DFT results

At the DFT-r2SCAN level, Sr2GaNbO6 in C2/m (at 600 K) shows a constant-volume heat capacity of 3.17 MJ/(m³ K).
At the r²SCAN+rVV10 level, 1T-titanium(IV) sulfide in P-3m1 (calculated at 300 K) shows a constant-volume heat capacity of 1.91 MJ/(m³ K).
According to DFT-r2SCAN, SnSbO4 in Cmmm (at 600 K) has a constant-volume heat capacity of 3.03 MJ/(m³ K).
At the r²SCAN+U level, trigonal IrNiF6 in P-31c (calculated at 600 K) shows a constant-volume heat capacity of 3.31 MJ/(m³ K).